Simulation summary

[DFT-r2SCAN] Ba2SmMgN3 [P-6m2]: ΔHf = -0.8 eV atom⁻¹
[r2SCANh] Sr9Ga20O34Cl10 [P-3, trigonal]: ΔHf = -2.4 eV atom⁻¹
[DFT-PBEsol] Mn3Si [Pm-3n, cubic]: ΔHf = -0.3 eV atom⁻¹ [experimental value: Mn3Si (Fm-3m): formation enthalpy = -137 kJ/mol (298 K)]
[r2SCAN+U] Lu2VO5 [P2_12_12_1, orthorhombic]: ΔHf = -3.4 eV atom⁻¹
[r2SCAN+rVV10] BiMg3O5 [P-1, triclinic]: ΔHf = -2.4 eV atom⁻¹
[r2SCAN+U] Cu11V6O26 [P-1, triclinic]: ΔHf = -1.6 eV atom⁻¹
[DFT-r2SCAN] Ni3Pt4 [I4/mmm, tetragonal]: ΔHf = -0.1 eV atom⁻¹
[DFT-r2SCAN] Zn4CO [P2_1, monoclinic]: ΔHf = -0.4 eV atom⁻¹
[DFT-r2SCAN] BaSn2AsN [C222_1, orthorhombic]: ΔHf = -0.4 eV atom⁻¹
[DFT-r2SCAN] BiCr2O5 [P2_12_12_1, orthorhombic]: ΔHf = -1.9 eV atom⁻¹
[DFT-r2SCAN] Lu2ZnO4 [Fd-3m, cubic]: ΔHf = -3.1 eV atom⁻¹
[DFT-r2SCAN] Ti3V2N5 [P6_3/mmc, hexagonal]: ΔHf = -1.7 eV atom⁻¹
[r2SCAN+rVV10] Sn2IrO6 [P2_1/c, monoclinic]: ΔHf = -1.6 eV atom⁻¹
[DFT-r2SCAN] WRu [P6_3/mmc, hexagonal], spin-paired calculation: ΔHf = 0.1 eV atom⁻¹
[DFT-r2SCAN] Y2Sc2ZrP3 [P2_1/c, monoclinic]: ΔHf = -1.3 eV atom⁻¹
[r2SCAN+U] FeMoO4 [Cc, monoclinic]: ΔHf = -1.8 eV atom⁻¹ [experimental value: FeMoO4 (phase not stated): formation enthalpy = -1075 kJ/mol, or -1.8569 eV/atom (298 K)]